Computed values

Compound; Case; Method; Adsorption energy of H2O in the RPA [eV]
(100) NaCl-type LiBr surface; sites: 1; the study of adsorption in the RPA (on RPBE's orbitals and r²SCAN's structures); -0.51